Calculated properties

Calculations on boron-doped wurtzite AlN (16.7% of cation sites) with dopants filling consecutive basal planes in turn (Al$_{40}$B$_{8}$N$_{48}$ cell relaxed to zero stress, spatially uniform P reversal passing through the layered hexagonal configuration) with PBEsol yield a spontaneous polarization (half the charge switched along c) of 144.2 μC/cm².
Calculations on polar orthorhombic (Pca21) ZrO2 (stress-free, uniform polarization reversal through the tetragonal structure) with r²SCAN yield a spontaneous polarization (half the charge switched along c) of 51.7 μC/cm².
With LDA, we obtain for polar orthorhombic (Pca21) HfO$_{2}$ (stress-free, uniform polarization reversal through the tetragonal structure) a spontaneous polarization (half the charge switched along c) of 56.9 μC/cm².
With LDA, we obtain for Gd-doped wurtzite GaN with Gd on 16.7% of cation sites (ε = -2% (biaxial), (0001) film, Ga$_{40}$Gd$_{8}$N$_{48}$ SQS supercell, collective wurtzite-to-wurtzite inversion via the layered-hexagonal geometry) a spontaneous polarization (half the charge switched along c) of 132.5 μC/cm².
With r²SCAN, we obtain for Y-doped wurtzite Al$_{0.67}$Sc$_{0.33}$N with Y on 4.17% of cation sites (σ = 0, Al$_{30}$Sc$_{16}$Y$_{2}$N$_{48}$ SQS (one configuration), homogeneous P reversal, wurtzite → h-BN-like → inverted wurtzite) a spontaneous polarization (half the charge switched along c) of 106.7 μC/cm².
Calculations on wurtzite GaN with Sc on 8.33% of the cation sites ((0001) film at -2% biaxial strain, one quasi-random Ga44Sc4N48 cell, uniform polarization reversal through the layered hexagonal structure) with PBEsol yield a spontaneous polarization (half the charge switched along c) of 138.7 μC/cm².
With r2SCAN+rVV10, we obtain for Y-doped wurtzite Ga$_{0.75}$Sc$_{0.25}$N with Y on 2.08% of cation sites (σ = 0, Ga$_{35}$Sc$_{12}$YN$_{48}$ SQS (one configuration), homogeneous P reversal, wurtzite → h-BN-like → inverted wurtzite) a spontaneous polarization (half the charge switched along c) of 119.9 μC/cm², a mean travel of the anions relative to the cations of 1.209 Å and an effective charge of an anion over its travel of -3.00 e.
With LDA, we obtain for wurtzite GaN with B on 16.7% of the cation sites ((0001) film at +2% biaxial strain, one quasi-random Ga40B8N48 cell, uniform polarization reversal through the layered hexagonal structure) a spontaneous polarization (half the charge switched along c) of 139.7 μC/cm².
Calculations on wurtzite Ga0.75Sc0.25N with Gd on 4.17% of the cation sites (stress-free, one quasi-random Ga34Sc12Gd2N48 cell, uniform polarization reversal through the layered hexagonal structure) with PBEsol yield a spontaneous polarization (half the charge switched along c) of 117.6 μC/cm².
Calculations on wurtzite Al0.67Sc0.33N with Zn on 12.5% of the cation sites and compensating vacancies on 4.17% of the N sites (stress-free, one quasi-random Al26Sc16Zn6N46 cell, uniform polarization reversal through the layered hexagonal structure) with LDA yield a spontaneous polarization (half the charge switched along c) of 81.7 μC/cm².
With r²SCAN, we obtain for wurtzite-structure GaN alloyed with Sc at 25% cation-site occupancy, Sc atoms filling entire columns along c (Ga$_{36}$Sc$_{12}$N$_{48}$ cell relaxed to zero stress, spatially uniform P reversal passing through the layered hexagonal configuration) a spontaneous polarization (half the charge switched along c) of 120.7 μC/cm².
With LDA, we obtain for Mg-doped wurtzite ZnO with Mg on 66.7% of cation sites (ε = +1% (biaxial), (0001) film, Mg$_{32}$Zn$_{16}$O$_{48}$ SQS supercell, collective wurtzite-to-wurtzite inversion via the layered-hexagonal geometry) a spontaneous polarization (half the charge switched along c) of 74.4 μC/cm².
Calculations on Y-doped wurtzite GaN with Y on 33.3% of cation sites (ε = +2% (biaxial), (0001) film, Ga$_{32}$Y$_{16}$N$_{48}$ SQS supercell, collective wurtzite-to-wurtzite inversion via the layered-hexagonal geometry) with PBEsol yield a spontaneous polarization (half the charge switched along c) of 95.2 μC/cm².
Calculations on Y-doped wurtzite Al$_{0.75}$Sc$_{0.25}$N with Y on 16.7% of cation sites (σ = 0, Al$_{28}$Sc$_{12}$Y$_{8}$N$_{48}$ SQS (one configuration), homogeneous P reversal, wurtzite → h-BN-like → inverted wurtzite) with r²SCAN yield a spontaneous polarization (half the charge switched along c) of 101.1 μC/cm².